An ordered monolayer of the carboxylic acid C12H24O2 (R-COOH → RCOO* + H*, R = undecyl, H* on a surface anion) on bare monoclinic ZrO₂(1̄11) substrate was studied in rev-vdW-DF2 (remark: not checked against measurements; a small difference, which magnifies errors), where its reaction energy ΔE_r per molecule inserted into the monolayer (from 2.25 to 4.51 molecules/nm², negative if downhill) equals -2.4 eV.

Within rev-vdW-DF2, an ordered monolayer of the phosphonic acid C12H24F3O3P (R-PO(OH)2 → RPO3H* + ½ H2, R = 12,12,12-trifluorododecyl) on pristine Au(111) (remark: not checked against measurements; without the herringbone reconstruction; a small difference, which magnifies errors) is found to have a reaction energy ΔE_r per molecule inserted into the monolayer (from 3.43 to 3.92 molecules/nm², negative if downhill) of -1.3 eV and a reaction energy ΔE_r per molecule inserted into the monolayer (from 3.92 to 4.58 molecules/nm², negative if downhill) of -1.7 eV.

Within rev-vdW-DF2, an ordered monolayer of the phosphonic acid C4H11O3P (R-PO(OH)2 → RPO3* + H2, R = butyl) on bare Rh(111) (remark: not checked against measurements; a small difference, which magnifies errors) is found to have a reaction energy ΔE_r per molecule inserted into the monolayer (from 3.22 to 4.02 molecules/nm², negative if downhill) of -0.9 eV and a reaction energy ΔE_r per molecule inserted into the monolayer (from 4.02 to 4.60 molecules/nm², negative if downhill) of -0.9 eV.

Within rev-vdW-DF2, an ordered monolayer of the phosphonic acid C18H39O3P (R-PO(OH)2 → RPO3H* + H*, R = octadecyl, H* on a surface anion) on uncoated rutile-phase TiO₂(110) (remark: not checked against measurements; sensitive to the slab's thickness; a small difference, which magnifies errors; at one density or more, not every molecule is bonded to the surface; at one density or more, protons moved, so the layer isn't quite the equation's product) is found to have a reaction energy ΔE_r per molecule inserted into the monolayer (from 3.49 to 5.23 molecules/nm², negative if downhill) of -2.1 eV.

Within optB88-vdW on rev-vdW-DF2 geometries, an ordered monolayer of the sulfonic acid C6H6O3S (R-SO3H → RSO3* + ½ H2, R = phenyl) on pristine (110) face of NiAl (remark: not checked against measurements; a small difference, which magnifies errors) is found to have a reaction energy ΔE_r per molecule inserted into the monolayer (from 3.46 to 4.33 molecules/nm², negative if downhill) of -1.0 eV.

Within r2SCAN+rVV10 on rev-vdW-DF2 geometries, an ordered monolayer of the phosphonic acid C8H19O3P (R-PO(OH)2 → RPO3H* + ½ H2, R = octyl) on bare Al(111) (remark: not checked against measurements; a thicker slab binds a little more weakly; a small difference, which magnifies errors) is found to have a reaction energy ΔE_r per molecule inserted into the monolayer (from 3.63 to 4.15 molecules/nm², negative if downhill) of -2.8 eV and a reaction energy ΔE_r per molecule inserted into the monolayer (from 4.15 to 4.84 molecules/nm², negative if downhill) of -3.2 eV.

Within rev-vdW-DF2, an ordered monolayer of the amine C12H27N (R-NH2 → RNH2*, R = dodecyl) on pristine Ni(111) (remark: not checked against measurements; a small difference, which magnifies errors) is found to have a reaction energy ΔE_r per molecule inserted into the monolayer (from 3.85 to 4.81 molecules/nm², negative if downhill) of -1.7 eV and a reaction energy ΔE_r per molecule inserted into the monolayer (from 4.81 to 5.50 molecules/nm², negative if downhill) of -1.1 eV.

An ordered monolayer of the amine C8H19N (R-NH2 → RNH2*, R = octyl) on pristine Pt(111) was studied in r2SCAN+rVV10 on rev-vdW-DF2 geometries (remark: not checked against measurements; a small difference, which magnifies errors), where its reaction energy ΔE_r per molecule inserted into the monolayer (from 3.75 to 4.28 molecules/nm², negative if downhill) equals -1.0 eV and its reaction energy ΔE_r per molecule inserted into the monolayer (from 4.28 to 5.00 molecules/nm², negative if downhill) equals -1.0 eV.

An ordered monolayer of the carboxylic acid C7H6O2 (R-COOH → RCOO* + H*, R = phenyl, H* on a surface anion) on bare tetragonal SrTiO3(001), TiO2-ended was studied in rev-vdW-DF2 (remark: not checked against measurements; a small difference, which magnifies errors), where its reaction energy ΔE_r per molecule inserted into the monolayer (from 2.20 to 3.30 molecules/nm², negative if downhill) equals -2.5 eV and its reaction energy ΔE_r per molecule inserted into the monolayer (from 3.30 to 4.95 molecules/nm², negative if downhill) equals -1.3 eV.

An ordered monolayer of the carboxylic acid C8H8O2 (R-COOH → RCOO* + H*, R = benzyl, H* on a surface anion) on alpha-phase Al₂O₃ with a clean exposed (0001) plane was studied in r2SCAN+rVV10 on rev-vdW-DF2 geometries (remark: not checked against measurements; a small difference, which magnifies errors; at one density or more, includes a rearrangement of the surface), where its reaction energy ΔE_r per molecule inserted into the monolayer (from 3.41 to 5.11 molecules/nm², negative if downhill) equals -2.6 eV.